DFT results

Q: What does r²SCAN+rVV10 give for BAsO3 (R3)?
A: The calculated energy band gap is 4.47 eV.

Q: What does DD-RSH-CAM with spin-orbit coupling give for In3Ga4AlSe12S8 (P1)?
A: The calculated energy band gap is 2.57 eV.

Q: What does r2SCAN give for Cu5Ga2Al3O10 (R-3m)?
A: The calculated energy band gap is 1.76 eV.

Task: estimate the HSE06 result for Ba3Sr2In2Se6 (R-3m).
Answer: calculated energy band gap 1.49 eV